Simulation summary

[r2SCAN with semicore states] amorphous ternary oxide containing indium and zinc in a mole ratio of 2 to 1, O atom (bonded to 4 In at 2.18 to 2.23 Å), defect-free, quenched sample 3 (remark: such values missed their lab check; a learned potential made the glass): ¹⁷O quadrupole coupling constant (C_Q) = -1.70 MHz
[r2SCAN] amorphous In-Ga-Zn oxide (In:Ga:Zn = 5:1:3), O atom (bonded to 1 In, 1 Ga and 2 Zn; 3.21 Å from the defect) at an O vacancy (charge 0; the missing O was bonded to 2 In and 2 Zn; nearest metals Zn at 1.6 Å, Zn at 1.7 Å, In at 2.0 Å, In at 2.3 Å and Ga at 3.3 Å) (remark: such values missed their lab check; a learned potential made the glass; the structure isn't a minimum in HSE06): ¹⁷O quadrupole coupling constant (C_Q) = -2.85 MHz, ηQ = 0.43
[r2SCAN with semicore states] amorphous ternary oxide containing indium and zinc in a mole ratio of 5 to 1, O atom (bonded to 4 In at 2.16 to 2.40 Å), defect-free, quenched sample 5 (remark: such values missed their lab check; a learned potential made the glass): ¹⁷O quadrupole coupling constant (C_Q) = 2.80 MHz
[r2SCAN] amorphous ternary oxide containing indium and gallium in a mole ratio of 1 to 2, O atom (bonded to 1 In and 2 Ga; 3.29 Å from the defect) at an O vacancy (charge +2; the missing O was bonded to 3 Ga; nearest metals Ga at 2.1 Å, Ga at 2.4 Å, Ga at 2.5 Å, In at 3.2 Å and Ga at 3.3 Å) (remark: such values missed their lab check; a learned potential made the glass): ¹⁷O quadrupole coupling constant (C_Q) = 5.31 MHz, ηQ = 0.51
[r2SCAN] amorphous InGaZnO4, O atom (bonded to 1 In, 2 Ga and 1 Zn; 2.85 Å from the defect) at an O vacancy holding one H (charge -1; as H on metal; the missing O was bonded to 2 In, 1 Ga and 1 Zn; nearest metals In at 1.8 Å, Zn at 1.9 Å, Ga at 2.3 Å, In at 2.6 Å and Zn at 3.0 Å) (remark: such values missed their lab check; a learned potential made the glass; it may ionize in a larger cell; metals trap two of the electrons, and in HSE06 such forms are almost never as stable as charge +1): ¹⁷O quadrupole coupling constant (C_Q) = -2.80 MHz, ηQ = 0.79
[LAK on r2SCAN geometries] amorphous In-Ga-Zn oxide (In:Ga:Zn = 5:1:6), O atom (bonded to 3 In and 1 Zn; 3.25 Å from the defect) at an O vacancy (charge 0; the missing O was bonded to 4 Zn; nearest metals Zn at 1.6 Å, Zn at 1.6 Å, Zn at 1.7 Å, Zn at 2.1 Å and Ga at 3.5 Å) (remark: such values missed their lab check; a learned potential made the glass): ¹⁷O quadrupole coupling constant (C_Q) = 1.55 MHz
[LAK on r2SCAN geometries] amorphous Ga-Zn oxide (Ga:Zn = 2:1), O atom (bonded to 2 Ga and 1 Zn; 2.98 Å from the defect) at an O vacancy holding one H (charge +1; as H on metal; the missing O was bonded to 3 Ga; nearest metals Ga at 1.6 Å, Ga at 2.2 Å, Ga at 2.7 Å, Zn at 3.2 Å and Ga at 3.5 Å) (remark: such values missed their lab check; a learned potential made the glass): ¹⁷O quadrupole coupling constant (C_Q) = 4.74 MHz
[r2SCAN] amorphous ternary oxide containing gallium and zinc in a mole ratio of 1 to 2, O atom (bonded to 1 Ga and 2 Zn; 2.76 Å from the defect) at an O vacancy (charge 0; the missing O was bonded to 1 Ga and 2 Zn; nearest metals Ga at 1.5 Å, Zn at 1.5 Å, Zn at 1.9 Å, Ga at 3.0 Å and Zn at 3.3 Å) (remark: such values missed their lab check; a learned potential made the glass; the sign means little, as η is near 1): ¹⁷O quadrupole coupling constant (C_Q) = 3.89 MHz, ηQ = 0.91
[HSE06 on r2SCAN geometries] amorphous ternary oxide containing indium and gallium in a mole ratio of 1 to 1, O atom (bonded to 1 In and 2 Ga; 3.18 Å from the defect) at an O vacancy (charge +2; the missing O was bonded to 1 In and 2 Ga; nearest metals Ga at 1.8 Å, Ga at 2.3 Å, In at 2.5 Å, In at 3.1 Å and In at 3.4 Å) (remark: such values missed their lab check; a learned potential made the glass): ¹⁷O quadrupole coupling constant (C_Q) = -4.81 MHz
[r2SCAN with semicore states] amorphous In-Zn oxide (In:Zn = 1:5), O atom (bonded to 4 Zn at 1.93 to 2.04 Å), defect-free, quenched sample 3 (remark: such values missed their lab check; a learned potential made the glass): ¹⁷O quadrupole coupling constant (C_Q) = 1.73 MHz
[LAK on r2SCAN geometries] amorphous indium gallium zinc oxide with an atomic ratio of In:Ga:Zn = 3:2:1, O atom (bonded to 4 In at 2.09 to 2.33 Å), defect-free, quenched sample 8 (remark: such values missed their lab check; a learned potential made the glass): ¹⁷O quadrupole coupling constant (C_Q) = 3.01 MHz
[r2SCAN] amorphous ternary oxide containing gallium and zinc in a mole ratio of 5 to 1, O atom (bonded to 3 Ga; 3.09 Å from the defect) at interstitial H (charge -1; as a hydroxyl; nearest metals Ga at 2.4 Å, Ga at 2.5 Å, Ga at 2.9 Å, Ga at 3.0 Å and Ga at 3.2 Å) (remark: such values missed their lab check; a learned potential made the glass; metals trap two of the electrons; includes a lasting rearrangement of the glass): ¹⁷O quadrupole coupling constant (C_Q) = 5.85 MHz, ηQ = 0.13